{"formula": "Ru(101̄5) (stepped surface) with Sn on one top-plane Ru site", "xc": "rev-vdW-DF2", "remark": "this method missed its lab check on pure metals", "substitution energy (Sn taken from solid α-Sn, Ru returned to solid Ru) [eV]": -2.34, "segregation energy (from the like site 3.9 Å deep, negative if this site is favored) [eV]": -3.02}
{"formula": "4H-SiC", "sg": "P63mc", "case": "In on Si's site, on the hexagonal site of Si, net spin 1 μB at charge 0 and 0 μB at charge -1", "xc": "DD-r²SCAN", "mass-weighted displacement ΔQ between the charge states (0/-1) [amu^½ Å]": 0.74, "largest displacement of an atom between the charge states (0/-1) [Å]": 0.06}
{"formula": "wurtzite AlN with germanium substituted on 12.5% of cation sites and a compensating cation-vacancy concentration of 4.17% of cation sites", "case": "0 GPa, Al₄₀Ge₆N₄₈ quasirandom supercell, single configuration", "xc": "r²SCAN+rVV10", "mean Born effective charge of Al (perpendicular to c) [e]": 2.56, "mean Born effective charge of Al (along c) [e]": 2.71, "mean Born effective charge of Ge (perpendicular to c) [e]": 3.04, "mean Born effective charge of Ge (along c) [e]": 3.19, "mean Born effective charge of N (perpendicular to c) [e]": -2.51, "mean Born effective charge of N (along c) [e]": -2.66}
{"formula": "a-GaZnO (Ga:Zn = 1:2)", "case": "O atom (bonded to 1 Ga and 3 Zn at 1.91 to 2.04 Å), quenched sample no. 1, free of defects", "xc": "r²SCAN", "remark": "such values missed their lab check; a learned potential made the glass", "quadrupole coupling C_Q of ¹⁷O [MHz]": 1.79, "field-gradient asymmetry η": 0.81}
{"formula": "monoclinic zirconium oxide", "sg": "P2₁/c, no. 14", "case": "F(O) defect, Wyckoff 4e, neighbour shell 3 × Zr + 1 × O, d_avg = 2.21 Å", "xc": "r²SCAN", "unpaired electrons (charge +1)": 0.0, "unpaired electrons (charge 0)": 1}
{"formula": "Ta(CH3)Cl adsorbed on Si-terminated TaSi2(10-12)", "xc": "r²SCAN+rVV10//rev-vdW-DF2", "remark": "the same calculation in rev-vdW-DF2 missed its lab check", "formation energy (against Ta(s), CH4(g), HCl(g) and H2(g)) [eV]": -1.41}
{"formula": "otherwise adsorbate-free Si(001)(2×1)", "case": "band of the bend of GeH bonded to three Si (2 modes per cell) at the reacting site before the step H* + H* → H2(g) (at the two atoms of one dimer (Si-H and Ge-H)), cell covering 2.4 square nanometres", "xc": "rev-vdW-DF2", "remark": "not checked against measurements", "infrared intensity (per cell, field normal to the surface) [km/mol]": 0.1}
{"formula": "gas-phase reaction Co(acac)(cod) → Co(cod) + acac", "case": "acac: acetylacetonato, cod: 1,5-cyclooctadiene", "xc": "a collision-limit estimate on ωB97M(2)//PBE0-D3(BJ)", "remark": "not checked against measurements; far from the other functionals; a ground state's spin is unsure", "log10 of an upper bound on the high-pressure rate constant in s⁻¹ (200 °C)": -21.4, "log10 of an upper bound on the high-pressure rate constant in s⁻¹ (300 °C)": -14.2, "log10 of an upper bound on the high-pressure rate constant in s⁻¹ (400 °C)": -9.1}
{"formula": "aminated monoclinic HfO₂(001) (bridging NH₂: 3.8 nm⁻², bridging OH: 3.8 nm⁻²)", "case": "adsorbed product of the step N-H* + MoO2Cl2 → N-MoO2Cl* + HCl, areal coverage of 0.95 per square nanometer", "xc": "r²SCAN on r²SCAN+rVV10 geometries", "remark": "the surface is metastable, as it has a lower form; the product may have lower forms", "shift of the vacuum level by the adsorbate (relative to the adsorbate-free surface) [eV]": 1.12}
{"formula": "substitutional scandium at the Zr site in the 180° polarization domain wall lying on (010) in Pca2_1 ZrO₂", "case": "defect of charge -1 at (0, 0, 0) in paraelectric parent coordinates, one per 54 Å² of wall, tetragonal pattern unreversed, polar layers unshifted, oxygen staying within its cation tetrahedron as the wall advances", "xc": "HSE06 on r²SCAN+rVV10 geometries", "remark": "not checked against measurements", "barrier for the same area of wall without the defect [eV]": 0.041}
{"formula": "dissociation of adsorbed CH₃C(C)N into CH₂C(C)N* and H* on Al-terminated Al₃Ta(110)", "xc": "harmonic transition-state theory on optB88-vdW//rev-vdW-DF2", "remark": "the same calculation in rev-vdW-DF2 missed its lab check on barriers", "log10 of the forward rate constant in s⁻¹ (200 °C)": -1.5, "log10 of the forward rate constant in s⁻¹ (300 °C)": 0.9, "log10 of the forward rate constant in s⁻¹ (400 °C)": 2.6, "log10 of the backward rate constant in s⁻¹ (300 °C, per site at unit coverages)": 7.6}
{"formula": "an O vacancy with added 2 H near the interface of Al2O3 on Si(001)", "case": "0.2 Å into the amorphous Al2O3 from interface 1, the upper (001) face of Si against Al2O3", "xc": "r²SCAN", "remark": "one site in one model; shallow levels aren't counted", "stable charge across the gap of Si [e]": 0.00}
{"formula": "organosilicate glass (SiCOH) with two methyl groups to three Si (modelled as Si27C18O45H54)", "case": "reaction Si-O + NH3 → Si-NH2 + H-O of one molecule with one Si-O bond, lowest found in a search over such bonds", "xc": "rev-vdW-DF2 on r²SCAN+rVV10 geometries", "remark": "barely checked against measurements; the glass is a bond-switching model; probably about 0.2 eV too low, to judge by coupled cluster on molecules", "transition-state energy (relative to the free gas and the empty glass) [eV]": 0.90}
{"formula": "wurtzite beryllia", "sg": "P6₃mc, no. 186", "case": "B(Be) defect, 1×10²⁰ cm⁻³ defects in the -1 charge state, B displaced from the lattice site on relaxation, without phonon–carrier scattering", "xc": "HSE06 (partly with r²SCAN force constants) + T-matrix and Boltzmann transport", "remark": "the same calculation in r2SCAN missed its lab check on dopants that give free carriers; the defect's scattering is probably a little low", "mean phonon-defect scattering rate from the force-constant change alone (3 THz) [ns⁻¹]": 5.2, "mean phonon-defect scattering rate from the force-constant change alone (4 THz) [ns⁻¹]": 29, "mean phonon-defect scattering rate from the force-constant change alone (6 THz) [ns⁻¹]": 170, "mean phonon-defect scattering rate from the force-constant change alone (8 THz) [ns⁻¹]": 130, "mean phonon-defect scattering rate from the force-constant change alone (12 THz) [ns⁻¹]": 150, "mean phonon-defect scattering rate from the force-constant change alone (16 THz) [ns⁻¹]": 170}
{"formula": "gas-phase dissociative electron attachment e⁻ + InMe2(acac) → InMe2⁻ + acac", "case": "acac: acetylacetonato", "xc": "r²SCAN-D4//ωB97X-D3(BJ)", "remark": "not checked against measurements", "thermochemical threshold energy at 0 K [eV]": 2.84}
{"formula": "the gas-phase dissociative ionization e⁻ + Nb(O)H3 → Nb(O)H2 + H⁺ + 2 e⁻", "xc": "CCSD(T)//ωB97X-D3(BJ)", "remark": "not checked against measurements; some of this molecule's thresholds have a large triples correction", "thermochemical threshold energy at 0 K [eV]": 16.56}